DFT results

Calculations on a neutral N vacancy defect (v_N) in trigonal GaAlNAs (P3m1, #156) (vs. pure elements, 36 atoms/cell) with PET-MAD-S 1.6 (machine-learned potential) yield a formation energy E_f of 2.10 eV.

Calculations on the rhombohedral NiFe (10-10) surface (R-3m, #166) (5.0 Å thick film) with DFT-LDA (remark: doubtful: it includes the strain energy of another functional's geometry) yield a surface energy γ of 3.18 J/m2.

With PBEsol+D3, we obtain for the (100) surface of BaSeS3 (P21/m) (21.7 Å film) (remark: doubtful: it includes the strain energy of another functional's geometry) a surface energy γ of 0.48 J/m2.

Calculations on a 2D sheet of 1T-platinum diselenide (layer count 1) with optB88-vdW yield an IP of 5.83 eV.

Calculations on tetragonal ordered NaAgSe₀.₅Te₀.₂₅S₀.₂₅ (I4mm, #107) with PW91 (remark: doubtful: the gap is so narrow that the bands may be inverted) yield a reciprocal of the direction-averaged inverse hole effective mass of 0.155 mₑ.

With DFT-LDA, we obtain for the beta-germanium nitride (0001) surface (6.2 Å thick film) an electron affinity of 5.18 eV.

With GGA-PBE, we obtain for the trigonal ordered In₀.₅Ga₀.₅As₀.₅Sb₀.₅ (11-20) surface (P3m1, #156) (4.4 Å thick film) a ⟨d_NN⟩ of 2.540 angstrom, a height difference between the highest and lowest nuclei in the film of 2.790 angstrom and a min. internuclear distance of 2.454 angstrom.

With HSE06@PBE, we obtain for a neutral O vacancy in brucite H2MgO2 (P-3m1) (45-atom cell) a calculated largest gap near E_F of 6.158 eV and a calculated energy of the lowest unoccupied state relative to the highest occupied state of 6.158 eV.

With GGA-PBE, we obtain for the (110) surface of CoNiAl2 (P4/mmm) (8.2 Å film) a total magnetic moment per atom of 0.05 Bohr magnetons per atom.

With GGA-PBE, we obtain for trigonal SnGe₂Se₂Te (P3m1, #156) a polycrystalline shear modulus in the Voigt-Reuss-Hill approximation of 21.52 GPa, a Young's modulus (Voigt–Reuss–Hill average) of 53.15 GPa, an elastic tensor component C11 of 83.99 GPa, an elastic tensor component C12 of 21.11 GPa and an elastic tensor component C13 of 20.59 GPa.

Calculations on a (311) surface slab of Rh (rhodium metal) (approximately 11 Å thick, with Co on the outermost Rh sites) with RPBE yield a workfunction of 4.03 eV.

Calculations on MgZn3Si4N8 (R-3m) with GGA-PBEsol (remark: doubtful: it includes the strain energy of another functional's geometry) yield a formation energy per atom of -0.87 eV/atom.

Calculations on the (001) surface of rock-salt ScN (Fm-3m) (11.3 Å film) with GGA-PBE yield a ⟨d_NN⟩ of 2.204 angstrom, a height difference between the highest and lowest nuclei in the film of 8.919 angstrom and a min. internuclear distance of 2.182 angstrom.

In experiments on PtAl (P213), a = 4.866 Å (FeSi type) and the density is 12.8 g/cm³ (X-ray). With r²SCAN, we obtain for B20 PtAl a cell length a of 4.878 angstrom, a theoretical density of 12.71 g cm⁻³, a ⟨d_NN⟩ of 2.604 angstrom and a min. internuclear distance of 2.604 angstrom.

With GGA-PBEsol, we obtain for the (001) surface of AgCu6 (C2/m) (5.7 Å film) a N(E) within ~0.2 eV of E_F of 0.321 states/eV per atom.

Calculations on the monoclinic Hf₂ZrMoC₄ (010) surface (C2/m, #12) (8.1 Å thick film) with GGA-PBEsol (remark: doubtful: it includes the strain energy of another functional's geometry) yield a surface energy γ of 3.32 J/m2.